Calculated properties

We ran DD-r2SCANH+SOC on BaCuSe₃Y (space group Cmcm) (-3% (001) biaxial strain, out-of-plane dimension fixed) and found that its theoretical minimum direct band gap is 2.217 eV.

When SnCl2 (space group C2/m) (+2.4% biaxial strain in the (100) plane) is calculated with HSE06, the theoretical minimum direct band gap is 3.272 eV. As measured, unstrained SnCl2 (Pnma) has a band gap of 3.9 eV.

We ran r2SCAN on HOScSe (space group P2₁/m) and found that its theoretical minimum direct band gap is 2.200 eV.

We ran HSE06 on H₂LuO₂Y (space group P-4m2) (same cell size and shape as LaYO₂H₂) and found that its theoretical minimum direct band gap is 5.086 eV.